Computed values

Compound; Symmetry; Method; O 2p electron count per atom (filled states); Band center ε_2p − E_VBM of occupied O states [eV]; S 3p electron count per atom (filled states); Band center ε_3p − E_VBM of occupied S states [eV]
C7H4Ag2O6S; #15; r2SCAN+rVV10; 4.8; -4.27; 1.3; -7.36